We ran r2SCAN+rVV10 on ZnBeS2 (space group I-42d) and found that its total magnetic moment per atom is 0.00 μB per atom.
We ran r²SCAN on LaCo3 (space group No. 166) and found that its total magnetic moment per atom is 0.00 μB per atom.